{"formula": "a-SrTiO₃", "case": "reaction Sr-O + HF → Sr-F + H-O of one molecule with one Sr-O bond, one representative 2.65 Å Sr–O bond, attacked Sr bonded to 7 O, leaving O bonded to 1 Ti and 3 Sr at 101°, 116° and 125° to the bond, product state", "xc": "r2SCAN+rVV10", "remark": "a learned potential made the glass; other bonds change too; the molecule falls apart with no barrier", "atoms-in-molecules (AIM) charge on the Sr undergoing attack [e]": 1.65, "Bader effective charge of the departing O atom [e]": -1.35, "Bader charge on the F atom of the molecule [e]": -0.85, "transferred-H Bader charge [e]": 0.64}